Crystal	Functional	Remark	Result
the reaction RhCl(CO)* → Rh(CO)* + Cl* on Rh(211)	harmonic transition-state theory on rev-vdW-DF2	this method missed its lab check on barriers	log10 of the forward rate constant in s⁻¹ (200 °C) 10.9; log10 of the forward rate constant in s⁻¹ (300 °C) 11.3; log10 of the forward rate constant in s⁻¹ (400 °C) 11.6; log10 of the backward rate constant in s⁻¹ (300 °C, per site at unit coverages) 9.7
the reaction Al(CH3)2* + RhCl(CO)2* → Al(CH3)2Cl* + Rh(CO)2* on Al/Rh-terminated RhAl(110)	harmonic transition-state theory on rev-vdW-DF2	this method missed its lab check on barriers	log10 of the forward rate constant in s⁻¹ (200 °C, per site at unit coverages) 11.5; log10 of the forward rate constant in s⁻¹ (300 °C, per site at unit coverages) 12.0; log10 of the forward rate constant in s⁻¹ (400 °C, per site at unit coverages) 12.4; log10 of the backward rate constant in s⁻¹ (300 °C, per site at unit coverages) 5.2
H-elimination step cyclo[CCHCHCHCH]* → cyclo[CCCHCHCH]* + H* on a NiSi(111) slab with Ni/Si termination	harmonic transition-state theory on r2SCAN+rVV10//rev-vdW-DF2	the same calculation in rev-vdW-DF2 missed its lab check on barriers	log10 of the forward rate constant in s⁻¹ (200 °C) 5.0; log10 of the forward rate constant in s⁻¹ (300 °C) 6.5; log10 of the forward rate constant in s⁻¹ (400 °C) 7.5; log10 of the backward rate constant in s⁻¹ (300 °C, per site at unit coverages) 0.1
AlHCl_ads → AlCl_ads + H_ads on aluminum-terminated Al3Ti(110)	harmonic transition-state theory on rev-vdW-DF2	this method missed its lab check on barriers	log10 of the forward rate constant in s⁻¹ (200 °C) 10.0; log10 of the forward rate constant in s⁻¹ (300 °C) 10.6; log10 of the forward rate constant in s⁻¹ (400 °C) 11.0; log10 of the backward rate constant in s⁻¹ (300 °C, per site at unit coverages) 10.8
dissociation of adsorbed CCO into adsorbed C2 and O on Mo(110)	harmonic transition-state theory on r2SCAN+rVV10//rev-vdW-DF2	the same calculation in rev-vdW-DF2 missed its lab check on barriers	log10 of the forward rate constant in s⁻¹ (200 °C) 7.7; log10 of the forward rate constant in s⁻¹ (300 °C) 8.5; log10 of the forward rate constant in s⁻¹ (400 °C) 9.2; log10 of the backward rate constant in s⁻¹ (300 °C, per site at unit coverages) -11.7
splitting of MoO(OH)* into MoO* and OH* on the tetragonal MoSi2(112) surface with silicon as the outermost layer	harmonic transition-state theory on rev-vdW-DF2	this method missed its lab check on barriers	log10 of the forward rate constant in s⁻¹ (200 °C) 2.7; log10 of the forward rate constant in s⁻¹ (300 °C) 4.3; log10 of the forward rate constant in s⁻¹ (400 °C) 5.5; log10 of the backward rate constant in s⁻¹ (300 °C, per site at unit coverages) 2.1
reaction ZrI4* + H* → ZrI3* + HI* on Si-terminated ZrSi2(021) (axes c < a < b)	harmonic transition-state theory on RPBE//rev-vdW-DF2	the saddle is mainly another motion than the bond's breaking	log10 of the forward rate constant in s⁻¹ (200 °C, per site at unit coverages) -4.9; log10 of the forward rate constant in s⁻¹ (300 °C, per site at unit coverages) -1.6; log10 of the forward rate constant in s⁻¹ (400 °C, per site at unit coverages) 0.7; log10 of the backward rate constant in s⁻¹ (300 °C, per site at unit coverages) 8.4
the reaction CH2CHC(O)CHCCHC* → CHCHC(O)CHCCHC* + H* on Ru(0001)	harmonic transition-state theory on optB88-vdW//rev-vdW-DF2	the same calculation in rev-vdW-DF2 missed its lab check on barriers	log10 of the forward rate constant in s⁻¹ (200 °C) 9.5; log10 of the forward rate constant in s⁻¹ (300 °C) 10.1; log10 of the forward rate constant in s⁻¹ (400 °C) 10.6; log10 of the backward rate constant in s⁻¹ (300 °C, per site at unit coverages) 7.7